{"compound": "HfO2", "space_group": "P42/nmc, tetragonal", "system": "(100) surface, t_film = 3.5 Å", "method": "DFT (LDA)", "ionization energy [eV]": 6.34}
{"compound": "chalcopyrite AgGaTe2", "system": "(110) surface, t_film = 11.1 Å", "method": "r2SCAN+D3(BJ)", "ionization energy [eV]": 5.43}